Simulation summary

crystal; symmetry; case; method; remark; result
amorphous InGaO_x (In/Ga = 3/1); -; "Ga atom (bonded to 4 O; 2.01 Å from the defect) at an O vacancy (charge +2; the missing O was bonded to 2 In and 2 Ga; nearest metals Ga at 2.0 Å, Ga at 2.1 Å, In at 2.6 Å, In at 2.7 Å and In at 3.6 Å)"; r2SCAN; "such values missed their lab check; a learned potential made the glass; the sign means little, as η is near 1"; "quadrupole coupling C_Q of ⁷¹Ga 16.5 MHz; field-gradient asymmetry η 0.98"
Si2N2O; Cmc21; Co on Si's site, charge +1, spin 3, about C1 symmetry, nucleus: Si with 1 O at 1.63 Å and 3 N at 1.71 Å, 3.18 Å from the atom with the most spin; r2SCAN on HSE06 geometries; -; net spin on the atom (in its Voronoi cell) 0.008 electrons
amorphous indium gallium zinc oxide with an atomic ratio of In:Ga:Zn = 3:2:1; -; "O atom (bonded to 3 In and 1 Ga; 2.93 Å from the defect) at an O vacancy (charge 0; the missing O was bonded to 1 In and 2 Ga; nearest metals In at 1.7 Å, Ga at 1.8 Å, Ga at 2.6 Å, Ga at 3.1 Å and In at 3.8 Å)"; HSE06 on r2SCAN geometries; "such values missed their lab check; a learned potential made the glass; the sign means little, as η is near 1"; quadrupole coupling C_Q of ¹⁷O 2.06 MHz
m-HfO2; -; Ca_Hf-W_Hf complex, most stable geometry for each charge state; HSE06; not checked against measurements; "transition level above valence band (-1/-2) 3.99 eV; pressure coefficient of the transition level's height above the valence band (-1/-2) 17 meV/GPa; pressure coefficient of the transition level's depth below the conduction band (-1/-2) -16 meV/GPa"
decomposition of surface-bound MoO2Br2 to surface-bound MoOBr2 and O on Mo(110) with 10.7 coadsorbed CO per nm²; -; slab area 1.12 × 10⁻¹⁴ cm² per cell; RPBE//rev-vdW-DF2; "it may split as it lands; the saddle has no imaginary mode on a rigid slab; further bonds break past the saddle; the reactant is unbound in this method, so this means little"; activation barrier from the adsorbed reactant 0.63 eV
ZrO2(001) (monoclinic, clean surface); -; ordered monolayer of the alcohol C4H10O (R-OH → RO* + H*, R = butyl, H* on a surface anion), grafting density 2.48 molecules/nm², 2 per simulation cell; BEEF-vdW on rev-vdW-DF2 geometries; "not checked against measurements; the surface may rebuild to a lower form"; reaction energy per molecule (from the uncoated surface and the gas, negative if favourable) -1.70 eV
Si(110), with one H on each top Si atom; -; "etch step (*Si)(*SiH)SiBr2 + HBr(g) → (*Si)SiBr3 + *SiH2 (HBr breaking the Si-Si chain bond; once the site has reacted with 1 HBr), 1.25 nm² cell"; r2SCAN+rVV10; -; "change in the cell's outward dipole (at the transition state, from the surface before the step) -0.48 e Å; Hirshfeld charge of the reacting Br atom (at the transition state) -0.26 e; Hirshfeld charge of the reacting H atom (at the transition state) -0.05 e; change in the cell's outward dipole (with the products adsorbed, from the surface before the step) -0.20 e Å"
aqueous reaction in which HCl breaks the Sn-O bond of the Sn(CH3)(OH)2-OSn(OH)2CH3 cluster (a model for a tin-oxo metal oxide resist); -; 3 additional explicit water molecules, 1 M preassociated etchant, incoming ligand binds to the metal first; r2SCAN-D4/SMD//B3LYP-D4; "this method missed its lab check; the vibrations don't confirm a saddle; the metal has fewer neighbors than in many solids, so may react far more easily than its film; the metal may hold too few waters; ωB97M-V's barriers on metals are below measured ones; forms with a further bridge, which can be much lower, were left out"; "Gibbs energy barrier at 25 °C (largest rise from the reactants or any minimum reached first) 19.2 kJ/mol; log10 of the Eyring rate per bond in s⁻¹ (25 °C, 1 mol/L of preassociated etchant) 9.4"
bare 4H-polytype SiC(11-20); -; "C atom (in C2H6Ga; bonded to 3 H and Ga; one of 2 alike) of reacted GaMe3 (split into C2H6Ga (on C) and CH3 (on Si)), adsorption density 0.93 nm⁻²"; PBEsol ΔSCF on r2SCAN+rVV10 geometries; "its lab check passed, but had no case like this; other products may be lower"; "core-level C 1s binding energy (from the vacuum level of the adsorbate-free surface, calibrated to one measured line) 289.07 eV; core-level C 1s binding-energy shift (relative to the substrate's own line) 0.97 eV"
amorphous GaZnO_x (Ga/Zn = 1/1); -; O atom (bonded to 2 Ga and 1 Zn at 1.81 to 1.93 Å), sample 6, generated by quenching, no defect introduced; HSE06 on r2SCAN geometries; "such values missed their lab check; a learned potential made the glass"; quadrupole coupling C_Q of ¹⁷O 5.01 MHz
Ga at an Ta site in a-TaC; -; sample mean, one value per site; PBEsol on r2SCAN geometries; "not checked against measurements; a learned potential made the glass"; substitution energy (against bulk Ga and bulk Ta) 2.91 eV
HfZrO4; Pc; Y on Zr's site next to a vacancy of O, on the O site with 1 Hf + 2 Zr neighbours at a mean 2.11 Å, net spin 0 μB at charge -1 and 1 μB at charge -2, in a metastable form at charge -1; DD-r2SCAN + one-dimensional multiphonon theory with HSE06 coupling; "one charge is never the lowest (negative U); the pair isn't bound at some charges; such values missed their lab check badly, and real capture can be far faster"; direct multiphonon capture cross-section at 300 K (electron capture at charge -1) 5.1e-17 cm²
α-cristobalite SiO2(101) with a surface fluorine density of 4.9 nm⁻²; -; "etch step (*O)2SiF2 + Cl2(g) → (*O)SiClF2 + *OCl (Cl2 breaking the Si-O back bond; once the site has reacted with 1 HF), simulation box with 1.63 nm² in-plane area"; rev-vdW-DF2//r2SCAN+rVV10; not checked against measurements; "adsorption energy before reaction (negative if bound) -0.23 eV; reaction energy (from the separated reactants to the product) 1.00 eV; reaction energy (from the separated reactants to the product, at the best site found) 0.95 eV"
aqueous cleavage of the Ge-Ge bond of Ge(OGeH3)3-GeH3 (a cluster model of germanium under its native oxide) by F⁻; -; explicit solvation by 3 further H2O, 1 mol dm⁻³ etchant, by an associative mechanism; PBE0-D3(BJ)/SMD//B3LYP-D4; "this method missed its lab check; rough, as its top isn't a saddle; ωB97M-V's barriers for Ge and SiGe are far above those from measured etch rates"; "Gibbs energy barrier at 25 °C (largest rise from the reactants or any minimum reached first) 140.4 kJ/mol; log10 of the Eyring rate per bond in s⁻¹ (25 °C, 1 mol/L of etchant) -11.8"
Ga2SeTe (GaSe structure) bilayer, layers ordered Se-Ga-Ga-Te then Te-Ga-Ga-Se going up, under AbbA BccB → AbbA CaaC sliding; -; atomic planes listed from the bottom, A/B/C for anions and a/b/c for cations; rev-vdW-DF2; "not checked against measurements; sensitive to the choice of valence shells"; "energy of a shear domain wall (Frenkel-Kontorova model) 0.686 eV/nm; energy of a tensile domain wall (Frenkel-Kontorova model) 1.096 eV/nm; width of a tensile domain wall (Frenkel-Kontorova model) 6.30 nm"
F-terminated bixbyite In2O3(111) (3.4 F nm⁻²); -; "ligand transfer F* + Al(CH3)3 → CH3* + AlF(CH3)2, which hands CH3 to a top In atom (originally bonded to 3 O and 3 F; already with 1 CH3 in place of as many F), periodic surface cell, 1.78 nm² in area"; r2SCAN+rVV10; "this method missed its lab check on barriers; a higher saddle may lie on the way; other bonds change too; the barrier may be largely the molecule's release from another site"; "transition-state energy (relative to the separated reactants) -0.40 eV; reverse barrier (from the adsorbed products) 2.30 eV"
ZrSi2; Cmcm; phosphorus interstitial migration, kick-out configuration with P in place of Si at the energy minimum, taken at the highest saddle for 3D migration, with 2 Si and 3 Zr around P; r2SCAN; rough, from a coarse k-mesh; relaxation volume 27.8 Å³
amorphous GaZnO_x (Ga/Zn = 1/2); -; "Zn atom (bonded to 4 O; 3.09 Å from the defect) at an O vacancy (charge 0; the missing O was bonded to 4 Zn; nearest metals Zn at 1.5 Å, Zn at 1.6 Å, Zn at 1.9 Å, Zn at 2.2 Å and Zn at 3.1 Å)"; LAK on r2SCAN geometries; "such values missed their lab check; a learned potential made the glass"; quadrupole coupling C_Q of ⁶⁷Zn 33.3 MHz
clean (100) surface of germanium with p(2×2) ordering of buckled dimers; -; N atom (bonded to H, N and C) of intact adsorbed benzotriazole, adsorption density 0.78 nm⁻²; HSE06 ΔSCF on r2SCAN+rVV10 geometries; "not checked against measurements; less sure, as electrons probably drifted into a level that the hole pulls down"; core-level N 1s binding-energy shift (relative to N bonded to H, C and N in gaseous benzotriazole) -0.50 eV
beta-Ga2O3; C2/m; C_i center; r2SCAN with HSE06 band edges; a lower state may be missing; lowest stable charge -2 e
CaF2; Fm-3m; (100) surface, fluorite-type structure, 16.3 Å slab, relaxed in the 1×1 cell, a cut that shares one atomic plane's atoms between the two sides, with F outermost on both sides; r2SCAN; "may depend on the slab's thickness; may be a surface state"; depth of the highest filled level below the vacuum level 9.02 eV
sapphire (Al2O3); -; Ge_Al-Si_Al complex, most stable geometry for each charge state; HSE06; "the pair may not be bound; not checked against measurements"; "relaxation volume (charge +2, Fermi level at the valence band top) -0.1 Å³; relaxation volume (charge +2, Fermi level at the conduction band bottom) 16.3 Å³; slope of the formation energy with tensile biaxial strain in the (001) plane (charge +2, Fermi level at the valence band top) 172 meV/%; slope of the formation energy with tensile strain under uniaxial stress along [100] (charge +2, Fermi level at the valence band top, minimum over orientations) 60 meV/%; slope of the formation energy with tensile strain under uniaxial stress along [100] (charge +2, Fermi level at the valence band top, maximum over orientations) 61 meV/%"
one F atom replacing one O atom in a-InGaZnO4 at a reduced density of 4.75 g/cm³; -; q = -1, fluoride ion with two trapped electrons nearby, F–Ga = 1.95 Å and F–In = 2.22 Å; r2SCAN; a learned potential made the glass; "highest harmonic wavenumber of the defect's atoms, with the host held 338 cm-1; Bader charge of that F -0.80 e"
inward P diffusion at Ru(10-11); -; θ = 1.5 P atoms nm⁻², penetration from the preferred surface site to the preferred site 2.15–4.3 Å deep; RPBE on rescaled rev-vdW-DF2 geometries; "not checked against measurements; the saddle leads to a state with a displaced host atom"; overall barrier (without zero-point energy) 5.50 eV
rutile (TiO2); -; F_O-F_O complex, charge 0, spin 1, about C2 symmetry, nucleus: Ti with 6 O at 2.00 to 2.03 Å, with the most spin, mean of 2 alike; PBEsol on HSE06 geometries; "hardly checked against measurements for such a metal; much of the isotropic part may be the PAW potential's error; the orbital term is left out, and may be large"; isotropic ⁴⁷Ti hyperfine coupling a 5.93 MHz
amorphous In-Ga-Zn oxide (In:Ga:Zn = 1:2:1); -; "O atom (bonded to 2 In, 1 Ga and 1 Zn; 2.64 Å from the defect) at an O vacancy (charge +2; the missing O was bonded to 2 In and 1 Ga; nearest metals Ga at 2.4 Å, In at 2.4 Å, In at 2.4 Å, Zn at 3.0 Å and In at 3.6 Å)"; r2SCAN; "such values missed their lab check; a learned potential made the glass"; "quadrupole coupling C_Q of ¹⁷O -4.12 MHz; field-gradient asymmetry η 0.44"
β-Si3N4 (0001) surface with NH2 and NH densities of 6.0 and 6.0 nm⁻², respectively; -; "reaction Hf-N-H* + TiCl4 → Hf-N-TiCl3* + HCl (next cycle's ligand exchange; following N-H* + HfCl4 → N-HfCl3* + HCl and then N-HfCl3* + NH3 → N-HfCl2(NH2)* + HCl and then N-HfCl2(NH2)* + NH3 → N-HfCl(NH2)2* + HCl and then N-HfCl(NH2)2* + NH3 → N-Hf(NH2)3* + HCl; the grafted Hf is bonded to one N and two NH2 of the surface), slab model with a 1.50 nm² lateral cell"; RPBE//r2SCAN+rVV10; "r2SCAN+rVV10 missed its lab check on barriers; a higher saddle may lie on the way; a lower path may exist; the saddle covers only a later part of the step; the saddle covers only part of the step; the saddle may be that of another motion"; reverse barrier (from the adsorbed products) 0.67 eV
film of SiO2 on (001) Si0.5Ge0.5 fully strained to Si; -; "Si atom (bonded to 1 H at 1.46 Å and 3 O at 1.63 to 1.65 Å; bonded to the added H; 2.0 Å into the amorphous SiO2 from the interface) at interstitial H (charge -1; 2.0 Å into the amorphous SiO2 from the interface) in a stack"; HSE06 ΔSCF; "atoms' shifts narrowly missed their lab check; one small model of the interface; the alloy is an ordered stand-in; the frozen core made Si's shifts 12% too large in test molecules; includes this model's interface dipole"; core-level Si 2p binding-energy shift (relative to the mean line inside the Si0.5Ge0.5 without the defect) 2.66 eV
CHCHCHCHCCHCH on the Ni/Si-terminated NiSi(010) surface (b < a < c setting); -; -; optB88-vdW//rev-vdW-DF2; the same calculation in rev-vdW-DF2 missed its lab check; formation energy (against CH4(g) and H2(g)) 6.68 eV
C; Fd-3m; N migration by the vacancy mechanism, path: the lowest for long-range travel, on C's site, paired with a vacancy of C, charge -1; r2SCAN; "a change of spin could lower the barrier; a rival form or path lies close; this method missed its lab check"; "lowest principal value of the saddle's elastic dipole less the ground state's orientation average (positive if it expands the crystal) -19.8 eV; middle principal value of the saddle's elastic dipole less the ground state's orientation average (positive if it expands the crystal) -9.7 eV; highest principal value of the saddle's elastic dipole less the ground state's orientation average (positive if it expands the crystal) 33.6 eV"
loss of CH3 from adsorbed AlH(CH3)2, giving AlH(CH3)* and CH3*, on Al-terminated RuAl(100) already carrying 6.5 CH3 per nm²; -; slab area 1.07 × 10⁻¹⁴ cm² per cell; rev-vdW-DF2; "this method puts whole depositions too far uphill; the layer rearranges into a higher form than its reference, and a lower one may exist"; reaction energy (each species adsorbed separately) 0.55 eV
prereaction complex for gas-phase formation of PtH3F3 and HF from PtH2F4 and H2 by protonolysis; -; S = 0; PBE0-D3(BJ)//ωB97X-D3(BJ); "not checked against measurements; strong spin-orbit coupling is left out"; enthalpy at 298 K relative to the separated reactants -71.3 kJ/mol